Calculated properties

* B≡Si3 in place of •Si≡Si3 near the (001) Si/HfSiO₄ interface, 0.6 Å inside the Si from interface 2, where its bottom (001) surface meets HfSiO₄: TASK (remark: one site in one model; shallow levels aren't counted) stable charge with the Fermi level at the VBM of Si 0.00 e, stable charge with the Fermi level at the CBM of Si -1 e
* H interstitial near the Si₃N₄–Si(111) interface, 0.6 Å from interface 1 in a-Si₃N₄, bonded to 1 N for q = +1 and to 1 Si for q = -1: hybrid DFT (HSE06) (remark: one site in one model; shallow levels aren't counted) stable charge with the Fermi level at the VBM of Si 1 e, stable charge with the Fermi level at the CBM of Si -1 e
* interstitially incorporated O close to where the SiO₂ film meets the Si(001) substrate in model 3, z = 2.4 Å into a-SiO₂ (z = 0 at interface 1), nearest bonded atoms 2 Si at q = 0 and 2 Si at q = -2: hybrid DFT (HSE06) (remark: one site in one model; shallow levels aren't counted; the defect moves or rebonds away from this site; its depth differs with its charge) stable charge with the Fermi level at the VBM of Si 0.00 e, stable charge with the Fermi level at the CBM of Si -2 e
* V_Si with 2 H atoms added, near the interface of Si₄O₅N₂ on Si(001), 3.4 Å from interface 1 on the Si side: TASK (remark: one site in one model; shallow levels aren't counted) stable charge with the Fermi level at the VBM of Si 0.00 e, stable charge with the Fermi level at the CBM of Si -1 e